Calculated properties

r2SCAN predicts that a Co interstitial (Co_i) in 2H-AlN (q = +1, 2 unpaired spins) has a cobalt–aluminum separation for the 4th to 6th closest neighbouring aluminum atoms of 2.44 angstrom and a Co–Al stretching force constant for the 4th to 6th nearest Al atoms of 3.6 eV/Å².